[PBE0] Al3In3WO12 in R3, #146 (remark: doubtful: it includes the strain energy of another functional's geometry): alloy formation enthalpy from the R-3 parent compounds Al6WO12 and In6WO12 = 51.05 meV/atom